DFT results

GaCe (Cmcm, no. 63), (001) plane strained biaxially by -1% by rMS-RPBEl => density of states N(E) averaged over approximately EF ± 0.2 eV 1.936 states/eV per atom, average Fermi velocity 0.998 10⁵ m/s, spin polarisation near the Fermi level 75.05 %, maximum site-projected spin moment 0.792 μB
NiAgCuAl (Pmmm), +3% biaxial strain in the (001) plane, other dimensions held by PBEsol => density of states N(E) averaged over approximately EF ± 0.2 eV 0.453 states/eV per atom, average Fermi velocity 5.657 10⁵ m/s, energy difference ΔE with respect to the unstrained lattice 22.91 meV per atom, average in-plane stress (tensile positive) 8.825 GPa
Ag2W2NbTi3 (Pmm2, no. 25), P = 3 GPa by r2SCAN => density of states N(E) averaged over approximately EF ± 0.2 eV 0.923 states/eV per atom
CrSn3 (I4/mmm) by PBEsol => density of states N(E) averaged over approximately EF ± 0.2 eV 0.511 states/eV per atom, spin polarisation near the Fermi level 12.22 %, maximum site-projected spin moment 3.978 μB
IrV5 (Cmmm, no. 65), P = 8 GPa by vdW-DF-C09 => density of states N(E) averaged over approximately EF ± 0.2 eV 0.754 states/eV per atom
RhCo2 (Fd-3m) by PBEsol+SOC => density of states N(E) averaged over approximately EF ± 0.2 eV 1.226 states/eV per atom, maximum site-projected spin moment 1.833 μB, maximum magnitude of the site-projected orbital moment 0.073 μB
Co2Sc2Mg3 (C2/m, no. 12), in the Mg3Y2Co2 lattice by BEEF-vdW => density of states N(E) averaged over approximately EF ± 0.2 eV 0.719 states/eV per atom
PbHgSeTe (P4mm) by WC (remark: doubtful) => density of states N(E) averaged over approximately EF ± 0.2 eV 0.454 states/eV per atom
Pd8TeSe (C2, no. 5), ε_biax = +2% in the (001) plane, all other strains zero by r2SCAN => density of states N(E) averaged over approximately EF ± 0.2 eV 0.647 states/eV per atom, energy difference ΔE with respect to the unstrained lattice 10.45 meV per atom, average in-plane stress (tensile positive) 4.817 GPa
MoCdN2 (P63mc, no. 186), in the ZnMoN2 lattice by LDA => density of states N(E) averaged over approximately EF ± 0.2 eV 0.056 states/eV per atom
FeMoTi6 (I4/mmm, no. 139), +0.75% strain applied along the [001] axis by rMS-RPBEl => density of states N(E) averaged over approximately EF ± 0.2 eV 1.248 states/eV per atom
C3Si7 (Cm, no. 8) by r2SCAN => density of states N(E) averaged over approximately EF ± 0.2 eV 0.097 states/eV per atom
Ni2CoV3Si3 (P3m1, no. 156) by TPSS => density of states N(E) averaged over approximately EF ± 0.2 eV 0.801 states/eV per atom
Cu4Ag3Pt (Pmm2, no. 25), (100) plane strained biaxially by +1.5% by SCAN => density of states N(E) averaged over approximately EF ± 0.2 eV 0.234 states/eV per atom
PdSc2Sb3 (P-4m2, no. 115) by r2SCAN (remark: doubtful) => density of states N(E) averaged over approximately EF ± 0.2 eV 0.569 states/eV per atom
Co2InAsP (Fmm2, no. 42) by PBEsol => density of states N(E) averaged over approximately EF ± 0.2 eV 0.664 states/eV per atom
Co3Ga2In2 (R-3m), -1.5% biaxial strain in the (10-10) plane by r2SCAN => density of states N(E) averaged over approximately EF ± 0.2 eV 0.812 states/eV per atom, energy difference ΔE with respect to the unstrained lattice 4.756 meV per atom, average in-plane stress (tensile positive) -3.275 GPa
Al3Cu2RhSc3 (P-62m, no. 189) by HSE06 => density of states N(E) averaged over approximately EF ± 0.2 eV 0.537 states/eV per atom
TaHfGe (I4/mmm, no. 139) by PBEsol => density of states N(E) averaged over approximately EF ± 0.2 eV 0.438 states/eV per atom
Ti4TaNb3 (P4/mmm, no. 123), in the Nb3TaMo4 lattice by LDA => density of states N(E) averaged over approximately EF ± 0.2 eV 1.850 states/eV per atom
ZnNi3Y2Ge4 (P-4m2, no. 115), P = 8 GPa by r2SCAN => density of states N(E) averaged over approximately EF ± 0.2 eV 0.319 states/eV per atom
Co2V (Immm, no. 71), in the VPt2 lattice by WC (remark: doubtful) => density of states N(E) averaged over approximately EF ± 0.2 eV 1.689 states/eV per atom, average Fermi velocity 2.105 10⁵ m/s, spin polarisation near the Fermi level -42.07 %, maximum site-projected spin moment 1.457 μB
GaMo4GeC2 (P-6m2, no. 187), -1.5% strain applied along the [0001] axis by r2SCAN => density of states N(E) averaged over approximately EF ± 0.2 eV 0.501 states/eV per atom, energy difference ΔE with respect to the unstrained lattice 1.667 meV per atom, stress along the uniaxial loading direction (positive for tension) -2.740 GPa
ZnPd4La (Cmmm, no. 65) by GAM => density of states N(E) averaged over approximately EF ± 0.2 eV 0.386 states/eV per atom